When Lu2ZnS4 [Pnma] is calculated with Boltzmann equation in r2SCAN, the ratio of coherence conductivity κ_c to total lattice thermal conductivity κ_L at 300 K (BTE with the r2SCAN functional) is 3.52 %, the ratio of κ_L in the most conductive direction to that in the least conductive at 300 K (Boltzmann transport, r²SCAN) is 1.35, the lattice thermal conductivity along the least conductive direction at 300 K (BTE, r2SCAN) is 3.85 W/m-K, the average phonon linewidth-to-frequency ratio at 300 K from the Boltzmann transport equation with r2SCAN is 1.96 %, the directionally averaged lattice thermal conductivity κ_L at 300 K from the r2SCAN phonon BTE is 4.73 W/m-K and the r²SCAN κ_l,avg at T = 300 K and grain size d = 20 nm is 1.15 W/m-K.
When La2Zr2O7 [Fd-3m] is calculated with Boltzmann equation in r2SCAN, the ratio of coherence conductivity κ_c to total lattice thermal conductivity κ_L at 300 K (BTE with the r2SCAN functional) is 24.00 %, the ratio of κ_L in the most conductive direction to that in the least conductive at 300 K (Boltzmann transport, r²SCAN) is 1.00, the lattice thermal conductivity along the least conductive direction at 300 K (BTE, r2SCAN) is 2.35 W/m-K, the mean phonon Γ/ω (r2SCAN, 300 K) is 4.5 % and the directionally averaged lattice thermal conductivity κ_L at 300 K from the r2SCAN phonon BTE is 2.35 W/m-K. Experimentally, it has a thermal conductivity of 1.56 W/(m K) (pyrochlore).
We ran Boltzmann equation in r2SCAN+rVV10 on RbNaTe [P4/nmm] and found that its ratio of coherence conductivity κ_c to total lattice thermal conductivity κ_L at 300 K (BTE with the r2SCAN functional) is 3.00 %, its ratio of κ_L in the most conductive direction to that in the least conductive at 300 K (Boltzmann transport, r²SCAN) is 1.54, its lattice thermal conductivity along the least conductive direction at 300 K (BTE, r2SCAN) is 1.39 W/m-K, its average phonon linewidth-to-frequency ratio at 300 K from the Boltzmann transport equation with r2SCAN is 2.00 % and its directionally averaged lattice thermal conductivity κ_L at 300 K from the r2SCAN phonon BTE is 1.89 W/m-K.
We ran Boltzmann equation in r2SCAN on tetragonal VLaO4 [I4_1/amd] and found that its ratio of coherence conductivity κ_c to total lattice thermal conductivity κ_L at 300 K (BTE with the r2SCAN functional) is 3.58 %, its ratio of κ_L in the most conductive direction to that in the least conductive at 300 K (Boltzmann transport, r²SCAN) is 1.41, its lattice thermal conductivity along the least conductive direction at 300 K (BTE, r2SCAN) is 7.09 W/m-K, its average phonon linewidth-to-frequency ratio at 300 K from the Boltzmann transport equation with r2SCAN is 1.84 % and its directionally averaged lattice thermal conductivity κ_L at 300 K from the r2SCAN phonon BTE is 8.05 W/m-K.
We ran Boltzmann equation in r2SCAN+rVV10 on GeSb2Se4 [R3m] and found that its ratio of coherence conductivity κ_c to total lattice thermal conductivity κ_L at 300 K (BTE with the r2SCAN functional) is 19.11 %, its average phonon linewidth-to-frequency ratio at 300 K from the Boltzmann transport equation with r2SCAN is 5.54 % and its average lattice thermal conductivity at 300 K (r2SCAN+rVV10) is 1.34 W/m-K.
We ran Boltzmann equation in r2SCAN+D4 on ZrS3 [P21/m] and found that its ratio of coherence conductivity κ_c to total lattice thermal conductivity κ_L at 300 K (BTE with the r2SCAN functional) is 0.96 %, its directionally averaged lattice thermal conductivity κ_L at 300 K from the r2SCAN phonon BTE is 12.07 W/m-K, its mode-averaged phonon linewidth normalized by frequency at 300 K in r2SCAN with van der Waals corrections is 1.1 %, its lattice thermal conductivity along the least conductive direction at 300 K (BTE, r2SCAN) is 1.45 W/m-K and its lattice thermal conductivity anisotropy κ_max/κ_min at 300 K (dispersion-corrected r2SCAN) is 16.1.
When InGeSe [R-3m] is calculated with Boltzmann equation in r2SCAN+rVV10, the ratio of coherence conductivity κ_c to total lattice thermal conductivity κ_L at 300 K (BTE with the r2SCAN functional) is 0.36 %, the ratio of κ_L in the most conductive direction to that in the least conductive at 300 K (Boltzmann transport, r²SCAN) is 8.42, the lattice thermal conductivity along the least conductive direction at 300 K (BTE, r2SCAN) is 1.93 W/m-K, the average phonon linewidth-to-frequency ratio at 300 K from the Boltzmann transport equation with r2SCAN is 0.59 % and the direction-averaged lattice thermal conductivity κ_L for 20 nm grains at 300 K from dispersion-corrected r2SCAN is 2.665 W/m-K.
When ZrTeS [P3m1] is calculated with Boltzmann equation in r2SCAN+rVV10, the ratio of coherence conductivity κ_c to total lattice thermal conductivity κ_L at 300 K (BTE with the r2SCAN functional) is 0.37 % and the mode-averaged phonon linewidth normalized by frequency at 300 K in r2SCAN with van der Waals corrections is 1.2 %.
When ullmannite-type IrBiSe is calculated with Boltzmann equation in r2SCAN+rVV10, the ratio of coherence conductivity κ_c to total lattice thermal conductivity κ_L at 300 K (BTE with the r2SCAN functional) is 0.49 %, the ratio of κ_L in the most conductive direction to that in the least conductive at 300 K (Boltzmann transport, r²SCAN) is 1.00, the lattice thermal conductivity along the least conductive direction at 300 K (BTE, r2SCAN) is 13.93 W/m-K, the average phonon linewidth-to-frequency ratio at 300 K from the Boltzmann transport equation with r2SCAN is 0.29 % and the directionally averaged lattice thermal conductivity κ_L at 300 K from the r2SCAN phonon BTE is 13.93 W/m-K.
When zircon-type VScO4 is calculated with Boltzmann equation in r2SCAN, the ratio of coherence conductivity κ_c to total lattice thermal conductivity κ_L at 300 K (BTE with the r2SCAN functional) is 19.40 %, the ratio of κ_L in the most conductive direction to that in the least conductive at 300 K (Boltzmann transport, r²SCAN) is 1.04, the lattice thermal conductivity along the least conductive direction at 300 K (BTE, r2SCAN) is 3.79 W/m-K, the mean phonon Γ/ω (r2SCAN, 300 K) is 4.0 % and the directionally averaged lattice thermal conductivity κ_L at 300 K from the r2SCAN phonon BTE is 3.90 W/m-K.
When orthorhombic ZnGeN2 is calculated with Boltzmann equation in r2SCAN, the ratio of coherence conductivity κ_c to total lattice thermal conductivity κ_L at 300 K (BTE with the r2SCAN functional) is 0.32 %, the ratio of κ_L in the most conductive direction to that in the least conductive at 300 K (Boltzmann transport, r²SCAN) is 1.07, the lattice thermal conductivity along the least conductive direction at 300 K (BTE, r2SCAN) is 61.97 W/m-K, the average phonon linewidth-to-frequency ratio at 300 K from the Boltzmann transport equation with r2SCAN is 0.72 % and the average lattice thermal conductivity at 300 K (r2SCAN) is 63.99 W/m-K.
We ran Boltzmann equation in r2SCAN on Al2SbP [I-42d] and found that its ratio of coherence conductivity κ_c to total lattice thermal conductivity κ_L at 300 K (BTE with the r2SCAN functional) is 0.49 %, its ratio of κ_L in the most conductive direction to that in the least conductive at 300 K (Boltzmann transport, r²SCAN) is 1.08, its lattice thermal conductivity along the least conductive direction at 300 K (BTE, r2SCAN) is 29.73 W/m-K, its average phonon linewidth-to-frequency ratio at 300 K from the Boltzmann transport equation with r2SCAN is 0.40 % and its directionally averaged lattice thermal conductivity κ_L at 300 K from the r2SCAN phonon BTE is 31.29 W/m-K.
We ran Boltzmann equation in r2SCAN on VBaTeO6 [P-31c] and found that its ratio of coherence conductivity κ_c to total lattice thermal conductivity κ_L at 300 K (BTE with the r2SCAN functional) is 9.03 % and its average phonon linewidth-to-frequency ratio at 300 K from the Boltzmann transport equation with r2SCAN is 2.47 %.
We ran Boltzmann equation in r2SCAN on Hf3Ca2O8 [C2/m] and found that its ratio of coherence conductivity κ_c to total lattice thermal conductivity κ_L at 300 K (BTE with the r2SCAN functional) is 4.09 %, its ratio of κ_L in the most conductive direction to that in the least conductive at 300 K (Boltzmann transport, r²SCAN) is 1.73, its lowest directional κ_L at 300 K (r2SCAN) is 5.20 W/m-K, its average phonon linewidth-to-frequency ratio at 300 K from the Boltzmann transport equation with r2SCAN is 1.82 % and its directionally averaged lattice thermal conductivity κ_L at 300 K from the r2SCAN phonon BTE is 7.14 W/m-K.
When SrCaSn [Pnma] is calculated with Boltzmann equation in r2SCAN, the ratio of coherence conductivity κ_c to total lattice thermal conductivity κ_L at 300 K (BTE with the r2SCAN functional) is 5.41 %, the ratio of κ_L in the most conductive direction to that in the least conductive at 300 K (Boltzmann transport, r²SCAN) is 1.18, the lattice thermal conductivity along the least conductive direction at 300 K (BTE, r2SCAN) is 1.87 W/m-K, the average phonon linewidth-to-frequency ratio at 300 K from the Boltzmann transport equation with r2SCAN is 1.33 % and the directionally averaged lattice thermal conductivity κ_L at 300 K from the r2SCAN phonon BTE is 2.02 W/m-K.
We ran Boltzmann equation in r2SCAN on Cu2CdGeSeS3 [Cm] and found that its ratio of coherence conductivity κ_c to total lattice thermal conductivity κ_L at 300 K (BTE with the r2SCAN functional) is 2.54 %, its ratio of κ_L in the most conductive direction to that in the least conductive at 300 K (Boltzmann transport, r²SCAN) is 1.44, its lattice thermal conductivity along the least conductive direction at 300 K (BTE, r2SCAN) is 3.32 W/m-K, its average phonon linewidth-to-frequency ratio at 300 K from the Boltzmann transport equation with r2SCAN is 2.89 % and its directionally averaged lattice thermal conductivity κ_L at 300 K from the r2SCAN phonon BTE is 4.20 W/m-K.
When CaRh2O4 [Pnma] is calculated with Boltzmann equation in r2SCAN, the ratio of coherence conductivity κ_c to total lattice thermal conductivity κ_L at 300 K (BTE with the r2SCAN functional) is 3.36 %, the ratio of κ_L in the most conductive direction to that in the least conductive at 300 K (Boltzmann transport, r²SCAN) is 3.44, the lowest directional κ_L at 300 K (r2SCAN) is 7.50 W/m-K, the average phonon linewidth-to-frequency ratio at 300 K from the Boltzmann transport equation with r2SCAN is 1.27 % and the directionally averaged lattice thermal conductivity κ_L at 300 K from the r2SCAN phonon BTE is 14.69 W/m-K.
We ran Boltzmann equation in r2SCAN+rVV10 on CrAsS3 [P-1] and found that its ratio of coherence conductivity κ_c to total lattice thermal conductivity κ_L at 300 K (BTE with the r2SCAN functional) is 4.06 % and its mode-averaged phonon linewidth normalized by frequency at 300 K in r2SCAN with van der Waals corrections is 1.0 %.
We ran Boltzmann equation in r2SCAN on GaGeO3 [P-31m] and found that its ratio of coherence conductivity κ_c to total lattice thermal conductivity κ_L at 300 K (BTE with the r2SCAN functional) is 1.58 %, its ratio of κ_L in the most conductive direction to that in the least conductive at 300 K (Boltzmann transport, r²SCAN) is 1.49, its lattice thermal conductivity along the least conductive direction at 300 K (BTE, r2SCAN) is 20.09 W/m-K, its average phonon linewidth-to-frequency ratio at 300 K from the Boltzmann transport equation with r2SCAN is 1.28 % and its average lattice thermal conductivity at 300 K (r2SCAN) is 26.7 W/m-K.
When Cs2HfS3 [Cmcm] is calculated with Boltzmann equation in r2SCAN, the ratio of coherence conductivity κ_c to total lattice thermal conductivity κ_L at 300 K (BTE with the r2SCAN functional) is 16.80 %, the ratio of κ_L in the most conductive direction to that in the least conductive at 300 K (Boltzmann transport, r²SCAN) is 2.93, the lattice thermal conductivity along the least conductive direction at 300 K (BTE, r2SCAN) is 0.39 W/m-K, the average phonon linewidth-to-frequency ratio at 300 K from the Boltzmann transport equation with r2SCAN is 6.33 % and the average lattice thermal conductivity at 300 K (r2SCAN) is 0.666 W/m-K.
We ran Boltzmann equation in r2SCAN on BeZnSi2N4 [I-4] and found that its ratio of coherence conductivity κ_c to total lattice thermal conductivity κ_L at 300 K (BTE with the r2SCAN functional) is 0.23 %, its ratio of κ_L in the most conductive direction to that in the least conductive at 300 K (Boltzmann transport, r²SCAN) is 1.26, its lattice thermal conductivity along the least conductive direction at 300 K (BTE, r2SCAN) is 48.90 W/m-K, its average phonon linewidth-to-frequency ratio at 300 K from the Boltzmann transport equation with r2SCAN is 0.35 %, its directionally averaged lattice thermal conductivity κ_L at 300 K from the r2SCAN phonon BTE is 53.07 W/m-K and its r²SCAN κ_l,avg at T = 300 K and grain size d = 50 nm is 14.5 W/m-K.
We ran Boltzmann equation in r2SCAN+rVV10 on ZnMgTeS [P3m1] and found that its ratio of coherence conductivity κ_c to total lattice thermal conductivity κ_L at 300 K (BTE with the r2SCAN functional) is 0.37 %, its ratio of κ_L in the most conductive direction to that in the least conductive at 300 K (Boltzmann transport, r²SCAN) is 1.76, its lattice thermal conductivity along the least conductive direction at 300 K (BTE, r2SCAN) is 10.01 W/m-K, its average phonon linewidth-to-frequency ratio at 300 K from the Boltzmann transport equation with r2SCAN is 1.00 % and its average lattice thermal conductivity at 300 K (r2SCAN+rVV10) is 15.08 W/m-K.
When AlKTe2 [I4/mcm] is calculated with Boltzmann equation in r2SCAN, the ratio of coherence conductivity κ_c to total lattice thermal conductivity κ_L at 300 K (BTE with the r2SCAN functional) is 4.74 %, the ratio of κ_L in the most conductive direction to that in the least conductive at 300 K (Boltzmann transport, r²SCAN) is 4.65, the lowest directional κ_L at 300 K (r2SCAN) is 0.84 W/m-K, the average phonon linewidth-to-frequency ratio at 300 K from the Boltzmann transport equation with r2SCAN is 1.93 % and the directionally averaged lattice thermal conductivity κ_L at 300 K from the r2SCAN phonon BTE is 1.86 W/m-K.
We ran Boltzmann equation in r2SCAN on NiY6Si2S14 [P3] and found that its ratio of coherence conductivity κ_c to total lattice thermal conductivity κ_L at 300 K (BTE with the r2SCAN functional) is 14.28 % and its mean phonon Γ/ω (r2SCAN, 300 K) is 2.0 %.